Simulation summary

With MACE-MPA-0 (machine-learned potential), we obtain for a (010)-oriented TaNbCS surface [Imm2] (9.5 Å film) a surface energy of 1.5 J m-2.

With PBE, we obtain for a (001)-oriented Ti2Pd3 surface [Cmcm] (9.3 Å film) a surface energy of 1.5 J m-2.

Calculations on a (100)-oriented Ir2NiSi6 surface [I4/mmm] (7.9 Å film) with PET-OMat-S (machine-learned potential) yield a surface energy of 1.3 J m-2.

With PBEsol, we obtain for the (110) surface of zinc-blende AlAs [F-43m] (10.0 Å film) a surface energy of 0.8 J m-2.